HSE06 gives a (11-20) slab of Br6 In1 Sn1 Y1 (P312, trigonal) (7.4-Å-thick slab) a calculated smallest direct gap of 3.778 eV. EAM (force field) predicts that Co3Pt2Al (P4/mmm) (remark: without LO-TO splitting) has a top optical phonon of 294 cm-1. PET-OMAD-S (machine-learned potential) gives Cu1 Pt4 Rh1 Ti6 (I4/mmm, tetragonal) a volume of 14.7 Å³/atom. r2SCAN predicts that a (100) slab of Ca1 Sr2 Zn9 (C2/m, monoclinic) (9.0-Å-thick slab) has a mean distance to the nearest neighbour of 2.710 Å, a distance between the film's outermost nuclei of 8.064 Å and a shortest distance between two atoms of 2.448 Å. MACE-MPA-0 (machine-learned potential) predicts that a neutral V_Zn center in Nb1 Pd1 Ti1 Zn1 (P4mm, tetragonal) (32-atom cell, chemical potentials of the pure elements) has a defect formation energy of 1.67 eV. r2SCAN predicts that Pb1 Se5 Sn4 (C2/m, monoclinic) has a shortest distance between two atoms of 2.987 Å. r2SCAN predicts that a neutral V_Ta center (8-fold site) in Al2 Ir1 Ru3 Ta2 (P4mm, tetragonal) (32-atom cell, chemical potentials of the pure elements) has a defect formation energy of 3.14 eV. r2SCAN predicts that a (001) slab of ordered PbS0.75Se0.25 (Pmmn, orthorhombic) (16.8-Å-thick slab) has an electron affinity of 3.60 eV. r2SCAN+D3(BJ)+SOC predicts that a Cl_S center in S1 Se1 Sn1 (F-43m, cubic) (site fraction 1/16) (remark: doubtful: it includes the strain energy of another functional's geometry) has a substitution energy of -0.69 eV. HSE06 predicts that a (100) slab of Cu1 Hf1 Pd2 (Pmmn, orthorhombic) (4.5-Å-thick slab) has a work function of 4.50 eV. AM05 predicts that a Hg_Ga center in Au1 Ga1 Sc1 (P-6m2, hexagonal) (site fraction 1/12) has a density of states within about 0.4 eV of the Fermi level of 0.521 states/eV per atom. TM predicts that a Li_Pt center in B1 Pt2 (P6_3/mmc, hexagonal) (dopant: Li, 6.25%) has a density of states within about 0.4 eV of the Fermi level of 0.445 states/eV per atom. PBEsol predicts that a (110) slab of Co1 Mn3 (Fm-3m, cubic) (4.0-Å-thick slab) (remark: doubtful) has a net moment of 1.04 μB/atom. HSE06 predicts that a neutral B_i center in Sc2 Y1 Zn1 (P4/mmm, tetragonal) (32-atom cell, chemical potentials of the pure elements) (remark: doubtful: it includes the strain energy of another functional's geometry) has a defect formation energy of -0.03 eV. r2SCAN gives RuIrO4 (Cmmm) a lattice constant a of 6.333 Å, a lattice constant b of 6.341 Å and a lattice constant c of 3.137 Å. HSE06 predicts that a (100)-cut slab of Hg5 Mn2 (≈10 Å thick, Hg → Au substitution at the outermost Hg sites) has a density of states within about 0.2 eV of the Fermi level of 0.377 states/eV per atom, a spin polarisation near the Fermi level of -24.71 % and a largest spin moment on one atom of 4.453 μB. HSE03 gives Co1 Pt1 Zr2 (Pmc2_1, orthorhombic) a volume of 17.5 Å³/atom. PBEsol gives Mn4SiGe3 (R3) a density of states within about 0.4 eV of the Fermi level of 0.847 states/eV per atom, a spin polarisation near the Fermi level of -17.28 %, a largest spin moment on one atom of 1.102 μB and an energy of mixing from MnSi and MnGe in the P213 structure of 17.98 meV/atom. SOGGA11 predicts that a neutral V_Hf center in full-Heusler HfCo2Ga (cell size N_atoms = 32) (remark: doubtful) has a density of states within about 0.4 eV of the Fermi level of 0.779 states/eV per atom, a spin polarisation near the Fermi level of 11.78 %, a net spin moment of the cell of 3.714 μB and a largest spin moment on one atom of 0.302 μB. r2SCAN predicts that a neutral V_In center (site 1 of 4) in As1 Ga2 In4 P5 (Cm, monoclinic) (36-atom cell, chemical potentials of the pure elements) has a defect formation energy of 3.95 eV. HSE06 gives a (110) slab of Ni2 V1 Zn1 (P4/mmm, tetragonal) (7.2-Å-thick slab) (remark: doubtful: it includes the strain energy of another functional's geometry) a surface energy of 2.22 J/m2. PBEsol predicts that a neutral V_Co center in Co1 Fe5 (P4/mmm, tetragonal) (cell size N_atoms = 24) has a mean outward shift of the defect site's first shell of neighbours of -0.067 Å and a largest shift of a host atom of 0.068 Å. PBEsol predicts that a (001) slab of Fe1 Ir2 (C2/m, monoclinic) (12.1-Å-thick slab) (remark: not the ground state) has a net moment of 0.76 μB/atom. HISS gives As substituting for N (next to 6 Ta) in Ta2MoN3 (P-6m2) (1 in 12) a density of states within about 0.4 eV of the Fermi level of 0.215 states/eV per atom. PBEsol predicts that a neutral He_i center in C1 P3 Se3 Y8 (R-3m, rhombohedral) (cell size N_atoms = 30) has a density of states within about 0.4 eV of the Fermi level of 0.451 states/eV per atom. MACE-MPA-0 (machine-learned potential) predicts that Ca1 Cr3 Ni3 P6 Sr2 (F222, orthorhombic) has a volume of 17.2 Å³/atom. r2SCAN+SOC gives a (11-20) slab of Mo1 Ta2 Ti6 (P-3, trigonal) (3.9-Å-thick slab) a work function of 4.01 eV. HSE06 gives an Ir_V center in tetragonal scheelite bismuth vanadate (site fraction 1/4) a calculated widest gap near the Fermi level of 1.639 eV, a calculated gap between filled and empty levels of 1.639 eV, a net spin moment of the cell of 2 μB and a largest spin moment on one atom of 0.858 μB. PBEsol predicts that a neutral V_Ge center (site 2 of 5) in ordered Sn0.125Ge0.875 (C2/m, monoclinic) (cell size N_atoms = 32) has a density of states within about 0.4 eV of the Fermi level of 0.196 states/eV per atom. HSE06 predicts that a neutral Va_V center in C3 Nb4 Ta1 V1 (P1, triclinic) (cell size N_atoms = 36) has a density of states within about 0.4 eV of the Fermi level of 0.340 states/eV per atom. HSE06 gives a (001) slab of Ga1 La2 N3 (C2/c, monoclinic) (5.9-Å-thick slab) an electron affinity of 1.97 eV. r2SCAN predicts that plutonium trichloride (P6_3/m, hexagonal) has a net moment of 1.25 μB/atom.